Simulation summary

At the LAK level, a (110)-oriented surface of rocksalt LiI (slab thickness = 4.2 Å) (remark: doubtful: it includes the strain energy of another functional's geometry) shows a surface energy of 0.1 J/m2. At the PBE+D3 level, a (100)-oriented surface of ordered Ga0.8Al0.2P [I-4, no. 82] (slab thickness = 8.7 Å) (remark: doubtful: it includes the strain energy of another functional's geometry) shows a surface energy of 1.3 J/m2.